We ran r2SCAN on orthorhombic Ca<sub>5</sub>La intermetallic in Amm2, #38 and found that its local magnetic moment on La is 0.30 Bohr magnetons.
When cubic VFeRu<sub>2</sub> intermetallic in Fm-3m, #225 is calculated with r2SCAN, the local magnetic moment on V is 0.12 Bohr magnetons, the local magnetic moment on Fe is 3.37 Bohr magnetons and the local magnetic moment on Ru is 0.62 Bohr magnetons.
We ran r2SCAN on monoclinic RbGd(SeO<sub>4</sub>)<sub>2</sub> in C2/m, #12 and found that its local magnetic moment on Gd is 6.85 Bohr magnetons.
When tetragonal TiFePd<sub>6</sub> intermetallic in P4/mmm, #123 is calculated with r2SCAN, the local magnetic moment on Ti is 0.06 Bohr magnetons and the local magnetic moment on Fe is 3.64 Bohr magnetons.
We ran r2SCAN+rVV10 on K2TlCuCl6 in I4/m and found that its local magnetic moment on Cu is 0.09 Bohr magnetons.
We ran r2SCAN on cubic YFe<sub>4</sub>Al intermetallic in F-43m, #216 and found that its local magnetic moment on Y is -0.31 Bohr magnetons, its local magnetic moment on Fe is 2.64 Bohr magnetons and its local magnetic moment on Al is -0.16 Bohr magnetons.
We ran r2SCAN on tetragonal Ti<sub>5</sub>Mn<sub>4</sub>Ru intermetallic in P4/mmm, #123 and found that its local magnetic moment on Ru is 0.16 Bohr magnetons.
We ran r2SCAN on monoclinic Ti<sub>2</sub>Pd<sub>3</sub> intermetallic in C2/m, #12 and found that its local magnetic moment on Ti is 0.48 Bohr magnetons.
When orthorhombic Sc<sub>8</sub>Zr intermetallic in Fmm2, #42 is calculated with r2SCAN, the local magnetic moment on Zr is -0.04 Bohr magnetons.
When trigonal HfNbTe<sub>4</sub> (hafnium niobium telluride) in P-3m1, #164 is calculated with r2SCAN+rVV10, the local magnetic moment on Nb is 0.43 Bohr magnetons.
We ran r2SCAN+U on tetragonal Ca<sub>2</sub>NpF<sub>8</sub> (calcium neptunium fluoride) in I4/mmm, #139 and found that its local magnetic moment on Np is 2.64 Bohr magnetons.
When rhombohedral UAs (uranium arsenide) in R-3m, #166 is calculated with r2SCAN, the local magnetic moment on U is 2.45 Bohr magnetons and the local magnetic moment on As is -0.10 Bohr magnetons. As measured, UAs (NaCl type, Fm-3m) has an ordered moment of 1.9 μB (for U, type I phase, 63-127 K).
We ran r2SCAN on orthorhombic GaCr<sub>2</sub>Ti<sub>2</sub>S<sub>8</sub> (gallium chromium titanium sulfide) in Imm2, #44 and found that its local magnetic moment on Cr is 2.68 Bohr magnetons and its local magnetic moment on Ti is 0.45 Bohr magnetons.
When Ba2CrSe3 in Pnma is calculated with r2SCAN+rVV10, the local magnetic moment on Cr is 3.43 Bohr magnetons.
We ran r2SCAN+rVV10 on monoclinic RbAm<sub>2</sub>Cl<sub>8</sub> (rubidium americium chloride) in C2/m, #12 and found that its local magnetic moment on Am is 5.58 Bohr magnetons.
We ran r2SCAN on trigonal Mn<sub>2</sub>Ni<sub>3</sub>Ga intermetallic in P-3m1, #164 and found that its local magnetic moment on Mn is 3.70 Bohr magnetons and its local magnetic moment on Ga is -0.03 Bohr magnetons.
When NaPuCl4 in P4/mmm is calculated with r2SCAN+U, the local magnetic moment on Pu is 4.80 Bohr magnetons.
When tetragonal NpOsPN in P4/nmm, #129 is calculated with r2SCAN, the local magnetic moment on Np is 2.65 Bohr magnetons, the local magnetic moment on P is -0.04 Bohr magnetons and the local magnetic moment on N is -0.23 Bohr magnetons.
When Ba2Sr2Mg in I4/mmm is calculated with r2SCAN, the local magnetic moment on Ba is 0.03 Bohr magnetons and the local magnetic moment on Mg is 0.09 Bohr magnetons.
When Sc6Al2N in Fm-3m is calculated with r2SCAN, the local magnetic moment on Sc is 0.06 Bohr magnetons.
When tetragonal Hf<sub>3</sub>Mn<sub>2</sub>Ni intermetallic in P4/mmm, #123 is calculated with r2SCAN, the local magnetic moment on Mn is 0.10 Bohr magnetons.
When MgWF6 in R-3 is calculated with r2SCAN+U, the local magnetic moment on W is 0.96 Bohr magnetons.
We ran r2SCAN on monoclinic Ca<sub>3</sub>Ce<sub>2</sub>UN<sub>6</sub> (calcium cerium uranium nitride) in C2/m, #12 and found that its local magnetic moment on Ce is 0.47 Bohr magnetons and its local magnetic moment on U is -0.88 Bohr magnetons.
We ran r2SCAN on tetragonal La<sub>4</sub>Ge<sub>2</sub>Te in I-42d, #122 and found that its local magnetic moment on La is 0.15 Bohr magnetons.
When rhombohedral Ti<sub>2</sub>Sn(PO<sub>4</sub>)<sub>3</sub> in R-3c, #167 is calculated with r2SCAN+U, the local magnetic moment on Ti is 0.38 Bohr magnetons.
We ran r2SCAN on monoclinic U<sub>2</sub>Np<sub>3</sub>ScP<sub>6</sub> (uranium neptunium scandium phosphide) in C2/m, #12 and found that its local magnetic moment on U is 2.19 Bohr magnetons and its local magnetic moment on Sc is 0.05 Bohr magnetons.
When triclinic SrAg<sub>2</sub>NpCl<sub>8</sub> (strontium silver neptunium chloride) in P-1, #2 is calculated with r2SCAN+rVV10, the local magnetic moment on Np is 2.86 Bohr magnetons.
We ran r2SCAN+rVV10 on monoclinic Ba<sub>8</sub>NiAg<sub>2</sub> intermetallic in C2/m, #12 and found that its local magnetic moment on Ni is 0.05 Bohr magnetons.
We ran r2SCAN+U on orthorhombic UNb<sub>3</sub>O<sub>10</sub> (uranium niobium oxide) in Fddd, #70 and found that its local magnetic moment on U is 0.77 Bohr magnetons.
We ran r2SCAN on orthorhombic CoPt<sub>3</sub> intermetallic in Cmmm, #65 and found that its local magnetic moment on Co is 2.27 Bohr magnetons. As measured, CoPt3 (L1_2 ordered, Pm-3m) has an ordered moment of 1.64 μB (for Co, bulk, chemically ordered, polarized neutron scattering).
We ran r2SCAN+U on InAlVF6 in P312 and found that its local magnetic moment on V is 2.29 Bohr magnetons.
We ran r2SCAN on cubic Ni<sub>4</sub>InSe<sub>8</sub> (nickel indium selenide) in F-43m, #216 and found that its local magnetic moment on Ni is 0.66 Bohr magnetons.